First-principles data

formula  symmetry  method  shear elastic modulus [GPa]  Young's modulus [GPa]
Ti8O13  C2/m, No. 12  r2SCAN  81  213
Mn2Sm2O7  Fd-3m, No. 227  r2SCAN  113  285